DFT results

## trigonal FeCo2 [P-3m1]
r²SCAN results
atomic volume: 11.2 A^3/atom